Computed values

Crystal; Symmetry; System; Functional; Remark; Net spin on all the Hf atoms [electrons]; Net spin on all the N atoms [electrons]; Net spin on all the O atoms [electrons]
HfO2; Pca21; N on O's site, charge +2, spin 1/2, on the O site with 3 Hf at a mean 2.10 Å, about C1 symmetry; PBEsol on HSE06 geometries; the electron may be partly the host's own; 0.02; 0.68; 0.29